DFT results

Task: estimate the r2SCAN+rVV10 with HSE06 band edges result for P on S's site in CdInPS (R3m) (in the growth that favours it most).
Answer: formation energy with Fermi level at valence band top (charge +1) 1.50 eV, formation energy with Fermi level at valence band top (charge 0) 1.24 eV and formation energy with Fermi level at valence band top (charge -1) 1.36 eV

Task: estimate the DFT-r2SCAN result for the Y2Ni2In(0 0 1) surface (Cmmm) (terminated by half a plane of Y over Ni2In).
Answer: work function 3.09 eV

Q: What does DFT-r2SCAN give for the (100) surface of rutile GeO2 (P42/mnm) (ending in O over Ge)?
A: The tensile surface stress averaged over directions is 2.4 N/m.

Task: estimate the r2SCAN with HSE06 band edges result for C at the O position in α-Sr3(PO4)2 (R-3m) (6c site (0, 0, 0.33), most favorable growth conditions for this defect) (remark: further charges may be stable).
Answer: formation energy with Fermi level at valence band top (charge -2) 12.84 eV

Task: estimate the r2SCAN+rVV10 result for the PbSb2Te4(10-110) surface (R-3m) (terminated by Te over Sb, from the bulk band edges).
Answer: electron affinity 4.03 eV

Task: estimate the r2SCAN+rVV10 result for the C12H8Cl2FeN4(0 0 1) surface (P2_1/c) (terminated by half a plane of H over half a plane of H, C, CH, C, Cl, N, H, N, C, C, FeC2, C, C, N, H, N, Cl, C, CH, C, 2 H, 2 H and C).
Answer: surface energy 0.12 J/m2

Q: What does DFT-r2SCAN give for a neutral F vacancy in rutile MgF2 (P42/mnm) (F-rich)?
A: The defect formation energy is 7.30 eV.

Task: estimate the r2SCAN+rVV10 with HSE06 band edges result for P on S's site in InS (R3m) (site 3a at 0 0 0.29, in the growth that favours it most).
Answer: formation energy with Fermi level at valence band top (charge 0) 1.58 eV and formation energy with Fermi level at valence band top (charge -1) 1.90 eV

Task: estimate the DFT-HSE06 result for a missing As atom paired with a missing Ga atom in zinc-blende GaAs (remark: v_As can rearrange into a lower defect; v_Ga can rearrange into a lower defect).
Answer: binding energy (positive if they attract) (Fermi level at the valence band's top) 1.98 eV, binding energy (positive if they attract) (Fermi level at mid-gap) 2.10 eV, binding energy (positive if they attract) (Fermi level at the conduction band's bottom) 0.82 eV and binding energy (positive if they attract) (between neutral defects) 2.99 eV

Q: What does DFT-r2SCAN give for the NbP2(1 0 -1) surface (C2/m) (terminated by P over P and Nb)?
A: The work function is 5.32 eV.

Task: estimate the r2SCAN with HSE06 band edges result for Cl at the O position in Bi6HfO8(PO4)2 (C2) (4c site (0.14, 0.46, 0.41), most favorable growth conditions for this defect).
Answer: formation energy with Fermi level at valence band top (charge +1) 0.12 eV, formation energy with Fermi level at valence band top (charge 0) 4.22 eV and formation energy with Fermi level at valence band top (charge -1) 6.90 eV

Q: What does r2SCAN with HSE06 band edges give for C at the O position in Zn2AlO2N (Cmc2_1) (remark: further charges may be stable)?
A: The unpaired electrons (charge +4) is 0.00, the unpaired electrons (charge +3) is 1, the unpaired electrons (charge 0) is 2, the unpaired electrons (charge -1) is 1 and the unpaired electrons (charge -2) is 0.00.

Q: What does r2SCAN with HSE06 band edges give for a Sb antisite on the Mg site in Mg4Sb2O9 (P-3c1) (4d (1/3, 2/3, z) with z = 0.02) (remark: further charges may be stable)?
A: The transition level above valence band (+3/+1) is 2.92 eV and the transition level below conduction band (+3/+1) is 1.91 eV.

Q: What does DFT-r2SCAN give for the AgBiF4(1 0 0) surface (P4/mmm) (terminated by half a plane of BiF2 over AgF2, from the bulk band edges)?
A: The ionization energy is 5.40 eV.

Q: What does r2SCAN with HSE06 band edges give for Mg at the Cu position in CaCuP (P6_3/mmc)?
A: The transition level above valence band (+1/0) is 0.38 eV and the transition level below conduction band (+1/0) is 0.03 eV.

Q: What does DFT-r2SCAN give for Li migration by the interstitial mechanism in MoS2 (bulk 2H, charge +1) (remark: this method missed its lab check)?
A: The migration barrier (within the (0 0 1) plane) is 0.53 eV.

Task: estimate the DFT-r2SCAN result for a neutral missing C atom in Ti8CN7 (Fm-3m) (C-rich).
Answer: defect formation energy 1.34 eV

Q: What does DFT-HSE06 give for Si at the N position in C9H5N3 (P2_1/c) (atomic position 4e: 0.38, 0.04, 0.66)?
A: The transition level above valence band (+1/0) is 0.77 eV and the transition level below conduction band (+1/0) is 2.35 eV.

Task: estimate the DFT-r2SCAN result for the BaIrIn2(0 0 1) surface (Cmcm) (terminated by In over BaIr).
Answer: work function 3.61 eV

Q: What does DFT-r2SCAN give for a dilute Nb solute in beta1-Cu3Al (Fm-3m) (remark: it replaces Cu; with a chemical potential of -0.06 eV for the replaced atom)?
A: The heat of solution from its element is 0.93 eV.

Q: What does DFT-r2SCAN give for the (0 0 1) surface plane of euclase (BeAlSiO4(OH)) (terminated by H over half a plane of O, BeO (out of BeSiO2), half a plane of Al, SiO (out of BeSiO2), half a plane of O, O and H)?
A: The surface energy is 1.89 J/m2.

Task: estimate the DFT-r2SCAN result for a neutral missing Mo atom in γ-MoC (P-6m2) (Mo-rich).
Answer: defect formation energy 6.00 eV

Task: estimate the DFT-HSE06 result for C7H4AgNO2S2 (P2_1/c).
Answer: calculated layer band gap 2.62 eV

Task: estimate the DFT-r2SCAN result for H interstitial migration in bixbyite Y2O3 (singly negative) (remark: The lowest form's or the saddle's largest moves, in the smaller cell and then in HSE06, add up to over 0.8 Å, so HSE06's value is less sure).
Answer: migration barrier (in all three dimensions) 1.62 eV